the reaction Hf(MeCp)(NH)* → Hf(NH)* + (MeCp)* on Hf/N-terminated HfN(100)
functional: rev-vdW-DF2
remark: close to its periodic image, so may depend on the cell's size
Hf–C distance in the transition state, breaking bond: 3.83 Å
imaginary frequency of the transition state (magnitude, rigid slab): 50 cm^-1
q<sub>ads</sub>(TS), net Bader charge: -0.86 e
ZPE(TS) − ZPE(reactant state): -0.04 eV